When KTbTe2 (space group R-3m) is calculated with DFT-HSE06 (remark: 4f levels left out), the calculated least direct gap is 2.97 eV and the calculated band gap with spin-orbit coupling is 1.65 eV.
When thortveitite-type Cd2As2O7 is calculated with DFT-HSE06, the calculated least direct gap is 4.18 eV and the calculated band gap with spin-orbit coupling is 3.69 eV.
We ran DFT-HSE06 on BaSr2MgSi2O8 (space group P-3m1) and found that its calculated least direct gap is 6.83 eV, its calculated band gap with spin-orbit coupling is 6.66 eV, its density is 4.71 g/cm³ and its energy above competing phases is -4 meV/atom.
We ran DFT-HSE06 on Ca4ZnO5 (space group I4) and found that its calculated least direct gap is 5.01 eV.
We ran DFT-HSE06 on BiScO4 (space group I41md) and found that its calculated least direct gap is 1.39 eV and its calculated band gap with spin-orbit coupling is 1.42 eV.
When LiTa3O8 (space group P2_1/c) is calculated with DFT-HSE06, the calculated least direct gap is 5.32 eV.
We ran DFT-HSE06 on NaZnAs (space group P4/nmm) and found that its calculated least direct gap is 1.28 eV.
When CdAl2GeN4 (space group I-42m) is calculated with DFT-HSE06, the calculated least direct gap is 3.41 eV and the calculated band gap with spin-orbit coupling is 3.38 eV.
When Ca4Nb6O19 (space group I23) is calculated with DFT-HSE06, the calculated least direct gap is 3.53 eV and the calculated band gap with spin-orbit coupling is 3.53 eV.
When Ba3VO5 (space group P4/ncc) is calculated with r²SCAN+U, the calculated least direct gap is 1.02 eV.
When K3GaS3 (space group P2_1/c) is calculated with DFT-HSE06, the calculated least direct gap is 3.92 eV, the calculated band gap with spin-orbit coupling is 3.82 eV, the density is 2.35 g/cm³ and the energy above competing phases is 8 meV/atom.
We ran DFT-HSE06 on CaGaO(BO3) (space group Ccc2) and found that its calculated least direct gap is 5.87 eV, its density is 3.24 g/cm³ and its energy above competing phases is -8 meV/atom.